Calculated properties

## adsorbate-free Cu(111), Si atom (in ISi; bonded to I, and to 3 Cu of the surface) of reacted SiI4 (split into ISi (on Cu) and 3 × I (on Cu)), adsorbed at an areal density of 1.14/nm²
r²SCAN+rVV10 results
remark: other products may be lower
Si-I bond distance: 2.44 Å
silicon–copper bond distance to the surface: 2.24 Å
z coordinate relative to the highest non-hydrogen atom of the slab without adsorbate: 1.6 Å

## bare RuAl (110) substrate, Si atom (in ISi; bonded to I, and to 2 Ru of the surface) of reacted SiI4 (split into ISi (on Ru) and 3 × I (on Ru)), adsorbed at an areal density of 1.00/nm²
r²SCAN+rVV10 results
remark: other products may be lower
Si-I bond distance: 2.45 Å
d_min(Si_ads–Ru_surf): 2.21 Å
maximum bond length r_max(Si–Ru_surf): 2.30 Å
z coordinate relative to the highest non-hydrogen atom of the slab without adsorbate: 1.8 Å